compound	space group	case	functional	remark	defect formation enthalpy ΔH_f [eV]
Fe3Al	Fm-3m	neutral Fe-on-Al antisite, 32-atom cell, Fe-rich	MACE-MPA-0 (machine-learned potential)	-	0.0
ordered RuGe0.25Si0.75	R3	V_Ge^0, relative to the pure elements, supercell of 32 atoms	PBE	doubtful: it includes the strain energy of another functional's geometry	2.0
AlBNP	P-6m2	B_Al^0, relative to the pure elements, supercell of 48 atoms	PBE+D3(BJ)	-	1.2
ordered Cd0.5Mg0.5S	P3m1	V_S^0 (next to 3 Cd and 1 Mg), relative to the pure elements, supercell of 36 atoms	PBE	-	2.6
Ti2TaNbAl12	Pmmm	Ta_Al^0 (site 1 of 6), relative to the pure elements, supercell of 32 atoms	optB88-vdW	doubtful: it includes the strain energy of another functional's geometry	0.9
ordered In1.5Al0.5O3	R3	V_Al^0, relative to the pure elements, supercell of 40 atoms	PBEsol	-	12.7
Ca3La3Pb2	R-3m	V_La^0, relative to the pure elements, supercell of 32 atoms	PBEsol	-	1.3
RhAl3	Pm-3m	V_Al^0, Rh-rich limit, 32-atom supercell	PBE	doubtful: it includes the strain energy of another functional's geometry	-0.5
Re2C	P63/mmc	V_C^0, Re-rich limit, 24-atom supercell	PBEsol	-	1.5
ordered Sn0.5Ge0.5	P63mc	V_Sn^0, Ge-rich limit, 36-atom supercell	SevenNet-l3i5 (machine-learned potential)	-	1.4
WMo3Se3Te5	P3m1	Mo_Se^0 (site 2 of 3), relative to the pure elements, supercell of 36 atoms	MACE-MPA-0 (machine-learned potential)	doubtful: it includes the strain energy of another functional's geometry	3.9
Li2MnCl4	Fmmm	neutral Li-on-Mn antisite, 28-atom cell, from the pure elements	PET-OMat-S (machine-learned potential)	-	-1.2
diamond cubic Si	Fd-3m	O_i^0, relative to the pure elements, supercell of 54 atoms	RPBE	doubtful: it includes the strain energy of another functional's geometry	-2.0
PbCdTe2	-	neutral Te-on-Cd antisite in a sheet, 36-atom cell, from the pure elements	SevenNet-l3i5 (machine-learned potential)	-	1.1
α-GaN	-	V_Ga^0, N-rich limit, 36-atom supercell	PBEsol	doubtful	6.4
PdTeSe	P3m1	Pd_i^0, relative to the pure elements, supercell of 27 atoms	PBEsol	-	0.5